DFT results

According to DFT-r2SCAN, B4NWZr2 (space group R-3m, #166) has a ΔEf of -0.92 eV atom⁻¹.